r2SCAN meta-GGA run on Cs2(CN)(N3) in Pnma finished: magnetic moment per atom = 0.0 μB/atom
r²SCAN+rVV10 run on Tl2PbF4 (thallium lead fluoride) in I4/mmm finished: magnetic moment per atom = 0.0 μB/atom